{"compound": "Li2SiF6", "space_group": "P-31m, no. 162", "method": "PET-MAD-S 1.6 (machine-learned potential)", "elastic stiffness coefficient c44 [GPa]": 44.02, "VRH Poisson's ratio": 0.217, "isotropic aggregate VP [km s⁻¹]": 6.440, "polycrystalline shear wave velocity [km s⁻¹]": 3.873, "θD^el [K]": 613.8}
{"compound": "hexagonal OsB", "method": "r²SCAN", "phonon-induced electrical resistivity parallel to the basal plane at 300 K [μΩ-cm]": 6.371, "ρph(300 K) along c [μΩ-cm]": 13.55, "dimensionless electron–phonon coupling λel-ph": 0.299, "conduction-electron mean free path at 300 K [nm]": 13.83}
{"compound": "Al2Sn2Se3S", "space_group": "Fmm2", "system": "-4.5% uniaxial strain along [010]", "method": "LDA", "calculated Eg [eV]": 0.00}
{"compound": "rutile GeO2", "space_group": "P42/mnm", "system": "+1% biaxial strain in the (110) plane", "method": "PBEsol", "E(ε) − E(0) [meV atom⁻¹]": 3.606, "mean in-plane stress (negative in compression) [GPa]": 6.134}